## the reaction Cu(Me-amd)* → Cu(CH3NC(CH3)NCH2)* + H* on Al/Cu-terminated η2-CuAl(001) (axes b < c < a), Me-amd: N,N'-dimethylacetamidinate
optB88-vdW//rev-vdW-DF2 results
remark: this method puts whole depositions too far uphill
reaction energy (each species adsorbed separately): -0.08 eV

## α-cristobalite SiO2(101) with 4.9 single silanols per nm², band of the Si-O stretch of OH bonded to Si (mixed with the bend of OH bonded to Si; motion of the slab's own bonds; one mode per cell) at the reacting site before the step Hf-O-H* + Ti(OMe)4 → Hf-O-Ti(OMe)3* + MeOH (earlier: HfCl4 binds at O-H and loses Cl as HCl, then H2O replaces the grafted group's Cl with OH, releasing HCl (three times)), 1.6 nm² cell
rev-vdW-DF2 results
mean length of the stretching bonds: 1.628 Å

## perovskite cell of 8 BaZrO₃ units with co-substitution of 1 Zr by Al and 1 O by F, lowest-energy config. found, stress = 0, SG P4, pseudocubic a ≤ b ≤ c
PBEsol results
remark: the same calculation in PBEsol on the r2SCAN+rVV10 structure missed its lab check; its symmetry isn't settled
optical permittivity along a: 4.78
optical permittivity along b: 4.78
optical permittivity along c: 4.77

## alpha-Al₂O₃, Si dopant on an Al site next to a C dopant on an O site (Si_Al–C_O), charge +2, spin 1/2, about C1 symmetry, nucleus: C with 1 O at 1.53 Å, 1 Si at 1.87 Å and 2 Al at 2.07 to 2.09 Å, part of the defect and with the most spin
HSE06 results
isotropic ¹³C hyperfine coupling a: 72.3 MHz
axial ¹³C hyperfine coupling b (A∥ = a + 2b): 71.3 MHz
net spin on the atom (in its Voronoi cell): 0.690 electrons
net s spin on the atom (in its PAW sphere): 0.023 electrons
net p spin on the atom (in its PAW sphere): 0.382 electrons

## amorphous 2:1:3 indium-gallium-zinc oxide, In atom (with a share of the trapped electrons; neighbours O at 2.17, 2.24, 2.27, 2.28 and 2.42 Å; nearest metal Zn at 2.87 Å; 4.22 Å from the defect) at interstitial H (charge -1; as a hydroxyl; nearest metals Zn at 2.3 Å, Zn at 2.4 Å, Ga at 2.7 Å, Zn at 2.9 Å and Ga at 3.0 Å)
r2SCAN results
remark: such values missed their lab check, which had only other elements; a learned potential made the glass; it may ionize in a larger cell; metals trap two of the electrons, and in HSE06 such forms are almost never as stable as charge +1
quadrupole coupling C_Q of ¹¹⁵In: 188 MHz
field-gradient asymmetry η: 0.75

## gaseous NiCl2(thf), name: dichloro(tetrahydrofuran)nickel
G0W0@ωB97X-D3(BJ)//ωB97X-D3(BJ) results
remark: not checked against measurements
binding energy of occupied level 1 (counted from the highest, with levels of like energy grouped): 10.2 eV
binding energy of occupied level 2 (counted from the highest, with levels of like energy grouped): 10.6 eV
binding energy of occupied level 3 (counted from the highest, with levels of like energy grouped): 10.7 eV
binding energy of occupied level 4 (counted from the highest, with levels of like energy grouped): 10.8 eV
binding energy of occupied level 5 (counted from the highest, with levels of like energy grouped): 11.1 eV
binding energy of occupied level 6 (counted from the highest, with levels of like energy grouped): 11.1 eV

## amorphous 5:1:6 indium-gallium-zinc oxide, Zn atom (neighbours O at 1.97, 1.98 and 1.98 Å; H at 1.59 Å; nearest metal Zn at 2.84 Å; 1.59 Å from the defect) at an O vacancy with one H 2.5 Å away (charge -1; as H on metal; the missing O was bonded to 2 In and 2 Zn; the metals nearest to the vacant site are In at 1.6 Å, In at 1.9 Å, In at 2.5 Å, Zn at 2.5 Å and Zn at 2.8 Å)
r2SCAN results
remark: not checked against measurements; a learned potential made the glass; it may ionize in a larger cell; metals trap two of the electrons, and in HSE06 such forms are almost never as stable as charge +1; includes a lasting rearrangement of the glass; without the cell's charged background, about 0.2 eV higher per unit of positive charge; with the core hole its sign may differ
initial-state Zn 1s binding-energy shift (relative to its element's mean in the defect-free film): 0.32 eV
initial-state Zn 1s binding-energy shift (relative to the same atom without the defect): 0.61 eV

## one HCl molecule on a suspended h-BN monolayer with an H-passivated 13-atom hole (three rings sharing one B), one H on each of its 9 rim atoms
HSE06-D3(BJ) on r2SCAN+rVV10 geometries results
remark: r2SCAN+rVV10 missed its lab check on the few such cases measured
adsorption energy (in its physisorption well, negative if bound): -0.288 eV

## bare (111)-oriented iridium surface, ordered monolayer of the phosphonic acid C12H11O3P (R-PO(OH)2 → RPO3H* + ½ H2, R = biphenyl-4-yl), 4.49 molecules/nm², 2 per cell
BEEF-vdW on rev-vdW-DF2 geometries results
remark: this kind of calculation missed its lab check; such changes were mostly too negative
change in work function on coating: -2.60 eV

## wurtzite AlN (P63mc), Pd on Al's site, charge -1, spin 1, about Cs symmetry, nucleus: Al with 4 N at 1.81 to 1.90 Å, 3.16 Å from the atom with the most spin, mean of 2 alike
HSE06 results
quadrupole coupling eQVzz/h of ²⁷Al: -5.91 MHz
field-gradient asymmetry η: 0.25
net spin on the atom (in its Voronoi cell): -0.001 electrons

## La₂Si₂O₇ in the amorphous state, reaction Si-O + NH3 → Si-NH2 + H-O of one molecule with one Si-O bond, for cleavage of one typical Si–O bond of length 1.71 Å, Si center bound to 4 O, departing O bound to 2 Si and 1 La, angles at O of 88° and 127° to the bond
transition-state theory on r2SCAN+rVV10 results
remark: not checked against measurements; a learned potential made the glass; other bonds change too; may be several orders of magnitude too high; the search is unsure in glasses with a metal; the highest of 2 saddles; includes the molecule's move from another atom, where it may react more easily; rough, as the saddle's unstable mode wasn't resolved; a higher saddle may lie on the way; no tunnelling or back reaction
log10 of the rate constant in s⁻¹ (once the molecule is beside the bond, 25 °C): -11.1

## Pt (Fm3̄m), interstitial Br (Brᵢ), preferred site, Br with 4 Pt nearest neighbors, HBr as Br source and H₂ as by-product
r2SCAN results
remark: not checked against measurements; run without spin, though r2SCAN would give the crystal moments; the small cell strains the interstitial, raising its energy
solution energy (without zero-point energy): 7.28 eV
solution energy (with zero-point energy): 7.30 eV